Relaxed structures from a DFT study of a kink in the close-packed steps (A and B in turn) on the (0001) surface of Co (P63/mmc); unreconstructed, from the vicinal (-1 3 -2 18) surface with kinks 6.1 Å apart and terraces 7.7 Å wide

They can include metastable forms, forms that only their symmetry keeps from distorting, and reference structures, such as a clean host or a free molecule. Many lattices were held, and may come from another functional.

A slab (44 Co atoms, net moment 71.8 μB), relaxed in PBEsol:
44
Lattice="2.4539 0 0 1.2269 15.3942 0 0 0 23.6" pbc="T T F"
Co 1.227 5.238 6.136
Co 2.454 13.263 6.208
Co 2.454 7.261 6.62
Co 1.227 15.294 6.712
Co 1.227 9.305 7.139
Co 1.227 1.952 7.224
Co 2.454 11.351 7.588
Co 2.454 3.985 7.714
Co 1.227 13.42 8.201
Co 1.227 6.066 8.298
Co 1.227 0.084 8.736
Co 2.454 8.129 8.828
Co 2.454 2.132 9.282
Co 1.227 10.19 9.358
Co 1.227 4.185 9.841
Co 2.454 12.212 9.92
Co 2.454 6.237 10.412
Co 1.227 14.268 10.49
Co 1.227 8.292 10.944
Co 1.227 0.933 11.037
Co 2.454 10.343 11.474
Co 2.454 2.993 11.579
Co 1.227 12.402 12.021
Co 1.227 5.051 12.126
Co 2.454 14.462 12.563
Co 2.454 7.102 12.656
Co 2.454 1.126 13.11
Co 1.227 9.158 13.188
Co 1.227 3.182 13.68
Co 2.454 11.209 13.759
Co 2.454 5.204 14.242
Co 1.227 13.262 14.318
Co 1.227 7.265 14.772
Co 2.454 15.31 14.864
Co 2.454 9.328 15.302
Co 2.454 1.974 15.399
Co 1.227 11.409 15.886
Co 1.227 4.044 16.012
Co 2.454 13.442 16.376
Co 2.454 6.089 16.461
Co 2.454 0.1 16.888
Co 1.227 8.134 16.98
Co 1.227 2.131 17.392
Co 2.454 10.156 17.464

A slab (114 Co atoms, net moment 186.2 μB), relaxed in PBEsol:
114
Lattice="6.4924 0 0 -2.7825 14.9908 0 0 0 24" pbc="T T F"
Co 2.322 4.707 6.247
Co -0.474 11.957 6.152
Co 0.016 5.493 6.421
Co 3.715 12.72 6.351
Co 1.379 13.457 6.522
Co 4.178 6.222 6.601
Co -0.925 14.239 6.717
Co 1.861 6.999 6.799
Co 6.035 0.019 6.929
Co -0.452 7.78 6.987
Co 3.707 0.781 7.12
Co 3.717 8.542 7.188
Co 1.395 1.569 7.31
Co 1.394 9.32 7.383
Co 5.56 2.335 7.531
Co -0.933 10.084 7.541
Co 3.264 3.098 7.698
Co 3.254 10.86 7.736
Co 0.913 3.872 7.898
Co 0.963 11.632 7.951
Co 5.087 4.645 8.097
Co -1.383 12.429 8.227
Co 2.782 5.443 8.38
Co 2.783 13.198 8.435
Co 0.461 6.227 8.575
Co 0.463 13.977 8.638
Co 4.644 7 8.772
Co -1.851 14.758 8.844
Co 5.1 0.536 9.048
Co 2.323 7.777 8.98
Co 0.012 8.556 9.189
Co 2.776 1.312 9.251
Co 4.184 9.328 9.398
Co 0.46 2.077 9.473
Co 1.867 10.092 9.614
Co 4.642 2.851 9.696
Co -0.458 10.866 9.818
Co 2.324 3.624 9.9
Co 3.705 11.628 10.045
Co 0.004 4.401 10.117
Co 4.19 5.167 10.346
Co 1.385 12.401 10.272
Co -0.93 13.182 10.498
Co 1.861 5.945 10.571
Co 3.246 13.956 10.706
Co -0.461 6.72 10.781
Co 0.928 14.732 10.914
Co 3.713 7.493 10.983
Co 1.396 0.522 11.123
Co 1.393 8.267 11.191
Co 5.567 1.291 11.333
Co -0.929 9.047 11.399
Co 3.25 2.067 11.543
Co 3.245 9.817 11.613
Co 0.931 2.845 11.753
Co 0.923 10.594 11.815
Co 5.107 3.618 11.971
Co -1.397 11.373 12.029
Co 2.787 4.397 12.185
Co 2.779 12.146 12.247
Co 0.465 5.173 12.387
Co 0.46 12.923 12.457
Co 4.639 5.943 12.601
Co -1.857 13.7 12.667
Co 2.317 6.724 12.809
Co 2.314 14.469 12.877
Co -0.003 7.498 13.017
Co 2.782 0.259 13.086
Co 4.171 8.27 13.219
Co 0.464 1.035 13.294
Co 1.849 9.046 13.429
Co 4.64 1.809 13.502
Co 2.325 2.59 13.728
Co -0.48 9.824 13.654
Co 3.706 10.589 13.883
Co 0.005 3.363 13.955
Co 1.386 11.367 14.1
Co 4.168 4.125 14.182
Co -0.932 12.14 14.304
Co 1.843 4.899 14.386
Co 3.25 12.914 14.527
Co -0.474 5.663 14.602
Co 0.934 13.678 14.749
Co 3.697 6.434 14.811
Co 1.387 7.214 15.02
Co -1.39 14.455 14.952
Co 5.561 0.233 15.156
Co -0.934 7.991 15.228
Co 3.247 1.014 15.362
Co 3.249 8.764 15.425
Co 0.926 1.792 15.565
Co 0.928 9.548 15.62
Co 5.093 2.562 15.773
Co -1.377 10.346 15.903
Co 2.747 3.359 16.049
Co 2.797 11.119 16.102
Co 0.456 4.131 16.264
Co 0.446 11.892 16.302
Co 4.643 4.907 16.459
Co -1.85 12.656 16.469
Co 2.315 5.671 16.617
Co 2.315 13.422 16.69
Co -0.007 6.449 16.812
Co 0.003 14.21 16.88
Co 4.162 7.211 17.013
Co -2.325 14.972 17.071
Co 1.849 7.991 17.201
Co 4.635 0.751 17.283
Co -0.468 8.768 17.399
Co 2.331 1.533 17.478
Co -0.005 2.271 17.649
Co 3.694 9.497 17.579
Co 4.184 3.033 17.848
Co 1.388 10.284 17.753

A slab (34 Co atoms, net moment 55.8 μB), relaxed in PBEsol:
34
Lattice="2.4539 0 0 1.2269 15.3942 0 0 0 20.8" pbc="T T F"
Co 3.067 10.391 6.097
Co 0.613 3.006 6.179
Co 1.84 12.417 6.585
Co 1.84 5.038 6.686
Co 3.067 14.454 7.122
Co 0.613 7.086 7.201
Co 0.613 1.102 7.574
Co 1.84 9.125 7.668
Co 1.84 3.171 8.176
Co 3.067 11.214 8.255
Co 0.613 5.225 8.719
Co 1.84 13.272 8.805
Co 1.84 7.274 9.252
Co 3.067 15.334 9.341
Co 3.067 9.331 9.783
Co 0.613 1.961 9.875
Co 1.84 4.013 10.447
Co 1.84 11.382 10.353
Co 3.067 13.433 10.925
Co 0.613 6.064 11.017
Co 0.613 0.06 11.459
Co 1.84 8.12 11.548
Co 1.84 2.122 11.995
Co 3.067 10.169 12.081
Co 0.613 4.18 12.545
Co 1.84 12.224 12.624
Co 1.84 6.269 13.132
Co 3.067 14.293 13.226
Co 3.067 8.308 13.599
Co 0.613 0.94 13.678
Co 1.84 10.356 14.114
Co 1.84 2.977 14.215
Co 3.067 12.388 14.621
Co 0.613 5.003 14.703

A slab (86 Co atoms, net moment 141.6 μB), relaxed in PBEsol:
86
Lattice="6.4924 0 0 -2.7825 14.9908 0 0 0 21" pbc="T T F"
Co 5.555 2.386 6.144
Co -0.924 10.135 6.225
Co 3.252 3.155 6.34
Co 3.264 10.922 6.403
Co 0.912 3.89 6.515
Co 0.932 11.656 6.584
Co 5.1 4.672 6.719
Co -1.385 12.427 6.793
Co 2.786 5.442 6.924
Co 2.791 13.208 6.974
Co 0.461 6.204 7.115
Co 0.465 13.968 7.187
Co 4.639 6.985 7.308
Co -1.854 14.744 7.383
Co 5.094 0.515 7.534
Co 2.316 7.755 7.517
Co 2.789 1.295 7.727
Co 0.01 8.516 7.684
Co 0.502 2.063 7.942
Co 4.158 9.293 7.876
Co 1.835 10.063 8.068
Co 4.645 2.858 8.216
Co 2.317 3.635 8.427
Co -0.463 10.865 8.356
Co -0.003 4.41 8.637
Co 3.706 11.648 8.56
Co 4.169 5.191 8.845
Co 1.398 12.423 8.761
Co 1.849 5.967 9.046
Co -0.924 13.2 8.985
Co -0.473 6.735 9.25
Co 3.258 13.98 9.185
Co 0.936 14.754 9.39
Co 3.702 7.504 9.457
Co 1.404 0.53 9.605
Co 1.391 8.278 9.668
Co 5.57 1.295 9.798
Co -0.926 9.05 9.868
Co 3.24 2.066 10.017
Co 3.248 9.829 10.075
Co 0.916 2.836 10.236
Co 0.948 10.598 10.305
Co 5.093 3.618 10.466
Co -1.383 11.373 10.534
Co 2.762 4.393 10.695
Co 2.794 12.155 10.764
Co 0.462 5.162 10.925
Co 0.47 12.925 10.983
Co 4.636 5.941 11.132
Co -1.861 13.696 11.202
Co 2.319 6.713 11.332
Co 2.306 14.461 11.395
Co 0.008 7.487 11.543
Co 2.774 0.237 11.61
Co 0.452 1.011 11.815
Co 4.183 8.256 11.75
Co 4.634 1.791 12.015
Co 1.861 9.024 11.954
Co 2.312 2.568 12.239
Co -0.459 9.8 12.155
Co 0.004 3.343 12.44
Co 3.713 10.581 12.363
Co 4.173 4.125 12.644
Co 1.393 11.356 12.573
Co -0.935 12.132 12.784
Co 1.875 4.928 12.932
Co -0.448 5.698 13.124
Co 3.208 12.927 13.058
Co 3.7 6.475 13.316
Co 0.921 13.696 13.273
Co 1.394 7.236 13.483
Co -1.384 14.475 13.466
Co 5.564 0.247 13.617
Co -0.929 8.005 13.692
Co 3.245 1.023 13.813
Co 3.249 8.787 13.885
Co 0.919 1.783 14.026
Co 0.924 9.548 14.076
Co 5.095 2.564 14.207
Co -1.391 10.319 14.281
Co 2.778 3.335 14.416
Co 2.798 11.101 14.485
Co 0.446 4.069 14.597
Co 0.458 11.836 14.66
Co 4.634 4.856 14.775
Co -1.845 12.605 14.856
